Simulation summary

Within r2SCAN, LaYGeMoO₈ in I4̄ (remark: doubtful: the cell and its end members may not have kept one structure) is found to have an excess enthalpy over a mechanical mixture of I4̄ La₂GeMoO₈ and I4̄ Y₂GeMoO₈ of 13.72 meV atom⁻¹.